First-principles data

the reactant complex of the gas-phase ligand exchange WH3Br2 + BH3 → WH4Br + BH2Br, doublet / ωB97X-D3(BJ) / H-B Mayer bond order (additional bond between the two reactants): 0.57 / total Hirshfeld charge on the first reactant's atoms: 0.07 e / net spin population on the first reactant's atoms: 0.99
pre-reactive complex for gas-phase ligand exchange between HfH<sub>2</sub>(CH<sub>3</sub>O)<sub>2</sub> and BH<sub>3</sub> to form HfH<sub>3</sub>(CH<sub>3</sub>O) and BH<sub>2</sub>OCH<sub>3</sub>, calculated as a singlet / ωB97X-D3(BJ) / H-B Mayer bond order (additional bond between the two reactants): 0.74 / total Hirshfeld charge on the first reactant's atoms: 0.19 e
the reactant complex of the gas-phase ligand exchange HfHF3 + BH3 → HfH2F2 + BH2F, singlet / ωB97X-D3(BJ) / H-B Mayer bond order (additional bond between the two reactants): 0.69 / total Hirshfeld charge on the first reactant's atoms: 0.14 e